First-principles data

ordered AlP0.25As0.5Sb0.25 (Pmm2, orthorhombic)
functional: PET-OMAD-S (machine-learned potential)
θD from elastic constants: 357.4 K

CuAu-ordered In0.5Ga0.5Sb
functional: PBEsol
remark: doubtful: the k-mesh, or the interpolation on it, may be too coarse
θD from elastic constants: 200.5 K

Y2GeSiO7 (Cm)
functional: PBE
θD from elastic constants: 486.3 K

ordered GaAs0.5Sb0.5 (Pmn21, orthorhombic)
functional: PET-OMat-S (machine-learned potential)
θD from elastic constants: 277.5 K

LaScSb2O6 (R3m)
functional: PBE
θD from elastic constants: 242.2 K

MgGeN2 (R-3m)
functional: PBEsol
θD from elastic constants: 820.0 K

Cd1 Ga1 In1 S4 (P222, orthorhombic)
functional: PBEsol
θD from elastic constants: 249.0 K

Ga1 N4 Sc2 Y1 (I4/mmm, tetragonal)
functional: PBEsol
θD from elastic constants: 691.7 K

ordered Sn0.75Si0.25O2 (R-3, rhombohedral)
functional: PBEsol
θD from elastic constants: 626.7 K

Hg1 I4 Li2 (I-4, tetragonal)
functional: revPBE+D3(BJ)
θD from elastic constants: 108.9 K

Se1 Te2 Zn3 (P3m1, trigonal)
functional: PBE
θD from elastic constants: 230.7 K

O9 Sn1 Sr3 Zr2 (P4/mmm, tetragonal)
functional: PBE
θD from elastic constants: 548.1 K

ordered Sc0.5In0.5N (R-3m, rhombohedral)
functional: PBE
θD from elastic constants: 570.0 K

F2 Hg1 (Fm-3m, cubic)
functional: r2SCAN+D4
θD from elastic constants: 200.8 K

ordered Ba0.5Sr0.5NbO3 (Fm-3m, cubic)
functional: LDA
θD from elastic constants: 544.8 K

CdBe5Se6 (P3m1)
functional: PBEsol
θD from elastic constants: 365.9 K

Sn2Si4CGe5 (P1)
functional: GFN1-xTB (tight binding)
θD from elastic constants: 317.0 K

Ge7Sn (Cm)
functional: PBEsol
θD from elastic constants: 314.4 K

MgZnSe2 (R3m)
functional: PBEsol
θD from elastic constants: 249.5 K

C2 Si1 Ti1 (P-4m2, tetragonal)
functional: PBEsol
θD from elastic constants: 592.7 K

KLaTi2O6 (Fm-3m)
functional: MACE-MPA-0 (machine-learned potential)
θD from elastic constants: 657.2 K

Hg1 Mn1 Te2 (Cm, monoclinic)
functional: PET-OMat-S+D3(BJ) (machine-learned potential)
θD from elastic constants: 134.5 K

CaPbTi2O6 (Pmm2)
functional: PBE
θD from elastic constants: 378.9 K

Au1 Co3 (Pm-3m, cubic)
functional: AM05
θD from elastic constants: 391.9 K

α-Ti (P63/mmc)
functional: PBEsol
θD from elastic constants: 401.2 K
lab value: Debye temperature = 420 K (hcp, determined near 4 K)

YGaN2 (R-3m)
functional: optB88-vdW
θD from elastic constants: 376.0 K

Cd1 Hg1 S3 Zn1 (P3m1, trigonal)
functional: PBEsol
θD from elastic constants: 220.8 K

C1 Ge2 Pb1 Si2 (Imm2, orthorhombic)
functional: LDA
θD from elastic constants: 400.6 K

SnSi4Ge5 (I-4m2)
functional: GFN1-xTB (tight binding)
θD from elastic constants: 328.5 K

ordered InP0.25Sb0.75 (Cm, monoclinic)
functional: PET-OMAD-S (machine-learned potential)
θD from elastic constants: 196.3 K

Al1 Ga2 Sb3 (I-4m2, tetragonal)
functional: PBE
θD from elastic constants: 259.4 K

Au3La (P4/mmm)
functional: r2SCAN
θD from elastic constants: 114.5 K